Calculated properties

According to HSE06 (partly with r2SCAN force constants) + T-matrix and Boltzmann transport, an O interstitial defect (O_i) in 3C-CSi (F-43m, No. 216) (neutral charge state, defect density 1×10²⁰ cm⁻³) (remark: the same calculation in r2SCAN missed its lab check; from a small supercell, whose images affect the defect strongly; rough, as an atom is too loosely held to be harmonic) has an average phonon-defect scattering rate at 2 THz of 0.37 ns⁻¹, an average phonon-defect scattering rate at 3 THz of 0.98 ns⁻¹, an average phonon-defect scattering rate at 4 THz of 3.9 ns⁻¹, an average phonon-defect scattering rate at 6 THz of 72 ns⁻¹, an average phonon-defect scattering rate at 8 THz of 96 ns⁻¹ and an average phonon-defect scattering rate at 12 THz of 63 ns⁻¹. According to HSE06 (partly with r2SCAN force constants) + T-matrix and Boltzmann transport, the O vacancy in beta-Ga2O3 (C2/m, No. 12) (O site with CN = 4, charge q = 0, n_def = 1×10²⁰ cm⁻³) (remark: the same calculation in r2SCAN missed its lab check; the longest shear waves are probably too slow; a lower structure may have been missed; this charge state may not be the stable one) has an average phonon-defect scattering rate at 1 THz of 0.74 ns⁻¹. According to HSE06 (partly with r2SCAN force constants) + T-matrix and Boltzmann transport, substitutional Fe on the Ga site (FeGa) in rhombohedral GaInO4Zn (R3m, No. 160) (ordered structure, charge state +1, 4 unpaired electrons, free-carrier scattering neglected, defect concentration 1 × 10²⁰ cm⁻³) (remark: the same calculation in r2SCAN missed its lab check on dopants that give free carriers; the defect's scattering is probably a little low; leaves out scattering by the defect's spin or reorientation; the change in the bonds probably reaches beyond the atoms calculated; the real, disordered material conducts heat much less well) has an average phonon-defect scattering rate at 0.5 THz of 0.0038 ns⁻¹, an average phonon-defect scattering rate at 1 THz of 0.047 ns⁻¹, an average phonon-defect scattering rate at 1.5 THz of 0.20 ns⁻¹, an average phonon-defect scattering rate at 2 THz of 0.65 ns⁻¹, an average phonon-defect scattering rate at 3 THz of 23 ns⁻¹ and an average phonon-defect scattering rate at 4 THz of 18 ns⁻¹.